DFT results

## SrLa2InN in P2/m, Pb substituting for In, 1 in 6
HSE03 results
density of states within about 0.4 eV of the Fermi level: 0.365 states/eV per atom

## SnGe3Si in P1, neutral Sn-on-Ge antisite (next to 1 Si and 3 Sn), 30-atom cell
HSE06 results
density of states within about 0.4 eV of the Fermi level: 0.037 states/eV per atom

## Al₆NbW in C2/m, #12
PBEsol results
density of states within about 0.4 eV of the Fermi level: 0.386 states/eV per atom

## CHfMoN in P31m, #157
LDA results
density of states within about 0.4 eV of the Fermi level: 0.437 states/eV per atom

## Hf3Pd3Bi2Sb in P-6
PBEsol results
density of states within about 0.4 eV of the Fermi level: 0.613 states/eV per atom

## Al₄CoIr₂Ni in P4/mmm, #123
r2SCAN results
density of states within about 0.4 eV of the Fermi level: 0.295 states/eV per atom
spin polarisation near the Fermi level: 20.60 %
largest spin moment on one atom: 1.061 μB

## C₂N₂Nb₃Ta₅ in P3m1, #156, neutral V_Nb center (site 2 of 3), 48-atom cell
r2SCAN-L results
density of states within about 0.4 eV of the Fermi level: 0.407 states/eV per atom

## BaLi₂Mg₂Si₂ in R3̄m, #166, Cd_Li center, 1 in 14
r2SCAN results
density of states within about 0.4 eV of the Fermi level: 0.137 states/eV per atom

## ZrAuInSn in Pmmm, neutral Zr-on-Sn antisite, 32-atom cell
PBEsol results
density of states within about 0.4 eV of the Fermi level: 0.476 states/eV per atom

## CoFe₅MnNi in Immm, #71, neutral Ni_Co center, 32-atom cell
r2SCAN results
density of states within about 0.4 eV of the Fermi level: 0.714 states/eV per atom
spin polarisation near the Fermi level: -51.62 %
net spin moment of the cell: 77.89 μB
largest spin moment on one atom: 3.001 μB

## CaLaCd2 in Fm-3m, Sc substituting for Ca, 25% Sc
WC results
density of states within about 0.4 eV of the Fermi level: 0.834 states/eV per atom

## RuTi₃ in Cmcm, #63, Ni_Ru center, 1 in 8
LDA results
density of states within about 0.4 eV of the Fermi level: 1.068 states/eV per atom